a Ge dangling bond (backed by two Si and one Ge) near the interface of SiO2 on relaxed Si0.25Ge0.75(001), 1.4 Å into the Si0.25Ge0.75 from interface 1, total charge +1, reaction: Ge-H + H in a bond of the channel → bare Ge + H2; r2SCAN (remark: one path at one site in one model; the same calculation in HSE06 missed its lab check); relative TS energy (reference: neutral dangling bond alone + H2 gas + hole at E_v of Si0.25Ge0.75): 1.26 eV; energy of the reaction end point, taking the isolated charge-neutral dangling bond plus H2(g) plus a hole at the Si0.25Ge0.75 VBM as zero: 0.38 eV